First-principles data

CdSnO2 in Cm; DFT-LDA (remark: doubtful: it includes the strain energy of another functional's geometry); formation enthalpy: -1.4 eV atom⁻¹
MnTe<sub>2</sub>(001) surface in Pa-3, film 12.6 angstroms in thickness; DFT (PBEsol); ⟨d<sub>NN</sub>⟩: 2.567 angstrom; z<sub>max</sub> − z<sub>min</sub> of the slab's atomic positions: 11.54 angstrom; closest atom–atom distance: 2.540 angstrom